* elementary step AlF2I* + * → AlFI* + F* on NiAl(100) with Al termination: r2SCAN+rVV10//rev-vdW-DF2 (remark: this method puts whole depositions too far uphill) energy of reaction with all species adsorbed separately 0.26 eV
* elementary step CH3C(C)NH2* + * → CH3C(C)NH* + H* on Pt(111): RPBE//rev-vdW-DF2 (remark: not checked against measurements) energy of reaction with all species adsorbed separately 0.70 eV